First-principles data

Compound, Space group, Method, Remark, Formation energy per atom [eV per atom]
BaTiGa4, No. 191, r2SCAN meta-GGA, doubtful: it includes the strain energy of another functional's geometry, -0.4